First-principles data

CuTaTi (P4/nmm, #129)
functional: MACE-MPA-0 (machine-learned potential)
elastic stiffness coefficient c44: 64.30 GPa
isotropic Poisson ratio (VRH): 0.358
v_L (polycrystal): 4.713 km/s
polycrystalline shear wave velocity: 2.219 km/s
Θ_D (elastic): 296.7 K

In2Ga3As3Sb2 (Cm), (010) surface, 4.2 Å film
functional: r2SCAN
surface energy per unit area: 0.4 J/m^2

NbTaSc2Ge2, (001)-cut slab, approx. thickness 15 Å, Zr instead of the outermost Sc
functional: PBEsol
electron work function: 3.0 eV

Cs2NbCl4I2 (I4/mmm)
functional: PBEsol
D(E) averaged from about 0.2 eV below to about 0.2 eV above E_F: 1.125 states/eV per atom
Hill shear modulus: 6.24 GPa
Hill-averaged Young's modulus: 15.78 GPa
elastic stiffness coefficient c11: 22.77 GPa
elastic stiffness coefficient c12: 6.38 GPa
elastic stiffness coefficient c13: 7.65 GPa

Zn6ScY (P4/mmm, #123)
functional: r2SCAN+SOC
D(E) averaged from about 0.4 eV below to about 0.4 eV above E_F: 0.282 states/eV per atom

Zn3S2Se (I-4m2, #119), O_i[0] defect, pure-element reservoirs, 30-atom supercell
functional: HSE06
E_f: 0.3 eV

BiInTlLaSe4 (P2/m, #10)
functional: HSE06
m_e*: 0.20 mₑ

(10-10)-oriented Al2Ir3Mn surface (P-3m1, #164), 14.7 Å thick
functional: LDA
D(E) averaged from about 0.2 eV below to about 0.2 eV above E_F: 0.604 states/eV per atom
spin polarisation of the electronic states near the Fermi level: 31.98 %
highest spin magnetic moment among all atomic sites: 3.201 μ_B

InSe, (001)-cut slab, approx. thickness 9 Å, Al instead of the outermost In
functional: PBEsol
mean nearest-neighbour distance: 2.760 Å
thickness excluding van der Waals radii: 5.748 Å
nearest-neighbour distance from a substitution site to the rest of the slab: 2.645 Å

Ni3Co8Fe (P-31m, #162)
functional: HSE06
calculated energy gap: 0.0 eV

Ir3NbY2 (P6_3/mmc, #194), Ta_Nb defect, 1 out of 6
functional: TM
remark: doubtful: it includes the strain energy of another functional's geometry
substitutional energy: -0.2 eV

(010)-oriented PdTeSe surface (P2_1/m, #11), 5.9 Å thick
functional: HLE17
D(E) averaged from about 0.2 eV below to about 0.2 eV above E_F: 0.410 states/eV per atom